Calculated properties

Q: What does hybrid DFT (HSE06) give for K2Fe2TiO6 (C222_1)?
A: The computed bandgap energy is 4.44 eV.

Task: estimate the r²SCAN+rVV10 result for a (010)-oriented NaAsSe2 surface (Pc).
Answer: surface formation energy 0.22 J/m^2

Q: What does DFT (r2SCAN) give for Li8Au (I4/mmm)?
A: The ρ is 2.59 g/cc, the decomposition energy ΔEd (compound minus competing phases) is 14 meV atom⁻¹, the crystal binding energy relative to isolated atoms is 1.95 eV atom⁻¹ and the total density of states (TDOS) at EF is 0.39 per eV per atom.

Task: estimate the r²SCAN+rVV10 result for Ta3Bi5 (P4/mmm).
Answer: volume per atom 28.2 A^3/atom

Q: What does DFT (r2SCAN) give for W3Co2Al (P2_1/m)?
A: The computed bandgap energy is 0.00 eV.

Task: estimate the DFT (r2SCAN) result for HfTiCrMn3 (R3m).
Answer: maximum local magnetic moment 2.64 Bohr magnetons, volume magnetization μ0M 0.43 T and magnitude of the spin polarisation of the Fermi-level density of states 30 %

Q: What does DFT (r2SCAN) give for a (001)-oriented NbV2Ga surface (P4_2/mmc)?
A: The surface formation energy is 2.15 J/m^2.

Task: estimate the r²SCAN+rVV10 result for ZrNO4 (P-1).
Answer: formation energy -1.97 eV atom⁻¹

Task: estimate the DFT (r2SCAN) result for AuGaZrO4 (P31m).
Answer: computed bandgap energy 0.14 eV

Experiment gives CsAu (CsCl type, Pm-3m) a density of 7.065 g/cm³.
Task: estimate the DFT (r2SCAN) result for CsAu (P63/mmc).
Answer: ρ 4.57 g/cc, decomposition energy ΔEd (compound minus competing phases) 130 meV atom⁻¹ and crystal binding energy relative to isolated atoms 2.28 eV atom⁻¹

Q: What does r²SCAN+rVV10 give for NbS3-HP (P2_1/m)?
A: The volume per atom is 18.9 A^3/atom.

Q: What does r²SCAN+D4 give for Bi2ZnTiO6 (P312)?
A: The shear elastic modulus is 33 GPa and the Young modulus is 93 GPa.

Q: What does DFT (r2SCAN) give for ZrCoRhIn (F-43m)?
A: The magnetization M is 0.00 μ_B/atom.

Task: estimate the r²SCAN+rVV10 result for Y3CuAs2O2 (P21/c).
Answer: magnetization M 0.00 μ_B/atom

Task: estimate the DFT (r2SCAN) result for InTi3N5 (P6_3/mmc).
Answer: magnetization M 0.00 μ_B/atom

Task: estimate the DFT (r2SCAN) result for SrCa(CO3)2 (R-3).
Answer: ρ 3.10 g/cc, decomposition energy ΔEd (compound minus competing phases) 22 meV atom⁻¹ and crystal binding energy relative to isolated atoms 6.04 eV atom⁻¹

Task: estimate the DFT (r2SCAN) result for a (101)-oriented K5Ag8ScF32 surface (P422) (remark: perhaps lowered by a distortion).
Answer: surface formation energy 0.31 J/m^2

Q: What does r²SCAN+DMFT at 600 K with a fixed double counting, paramagnetic give for NbV3Cr4Al4 (P4mm)?
A: The computed paramagnetic-phase band gap from dynamical mean-field theory is 0.0 eV, the correlation-induced mass enhancement calculated with DMFT is 1.33, the Sommerfeld coefficient γ per formula unit from DMFT is 24.0 mJ/(mol K²), the DMFT instantaneous local magnetic moment is 1.97 Bohr magnetons and the long-time μ_loc (DMFT) is 0.30 Bohr magnetons.

Q: What does DFT (r2SCAN) give for TiTe (P4/nmm)?
A: The shear elastic modulus is 29 GPa and the Young modulus is 69 GPa.

Task: estimate the DFT (r2SCAN) result for SrRu4Si2 (Cmmm).
Answer: computed bandgap energy 0.00 eV

Task: estimate the DFT (r2SCAN) result for ScGaN2 (Pmn21).
Answer: computed minimum direct energy gap 1.14 eV

Task: estimate the DFT-PBEsol result for TiMoMnRu3Ga2 (Cmme).
Answer: maximum local magnetic moment 1.23 Bohr magnetons, volume magnetization μ0M 0.10 T, magnitude of the spin polarisation of the Fermi-level density of states 79 % and lowest energy among non-FM spin configurations, referenced to FM 30 meV per magnetic atom

Q: What does DFT (r2SCAN) give for Ge3MoN3 (P-1)?
A: The ρ is 5.86 g/cc, the decomposition energy ΔEd (compound minus competing phases) is 71 meV atom⁻¹, the crystal binding energy relative to isolated atoms is 4.71 eV atom⁻¹ and the total density of states (TDOS) at EF is 0.12 per eV per atom.

Task: estimate the r²SCAN+rVV10 result for Ag4CoS3 (P21/c).
Answer: computed bandgap energy 0.00 eV

Task: estimate the r²SCAN+rVV10 result for B2SeS2 (I-42d) (no spin).
Answer: formation energy -0.38 eV atom⁻¹

Task: estimate the r²SCAN+rVV10 result for SnBi2 (R-3m).
Answer: formation energy 0.04 eV atom⁻¹

In the lab, Ni4B3 (orthorhombic, Pnma) shows a formation enthalpy of -179.1 kJ/mol (298 K).
Q: What does DFT (r2SCAN) give for m-Ni4B3?
A: The formation energy is -0.28 eV atom⁻¹.

Q: What does DFT (r2SCAN) give for Zn2Ga2O5 (C2/m)?
A: The formation energy is -1.86 eV atom⁻¹.

Task: estimate the DFT-PBEsol result for a (11-20)-oriented HfTa2W2B4C3 surface (P-6m2).
Answer: work function 4.54 eV

Task: estimate the DFT (r2SCAN) result for a (11-2)-oriented Na3BI6 surface (C2/m).
Answer: surface formation energy 0.09 J/m^2

Q: What does DFT (r2SCAN) give for ZrTi2Si (P4/mmm)?
A: The volume per atom is 17.6 A^3/atom.

Q: What does DFT (r2SCAN) give for the (112) surface of Bi2UO6 (Immm) (remark: perhaps lowered by a distortion)?
A: The surface formation energy is 0.44 J/m^2.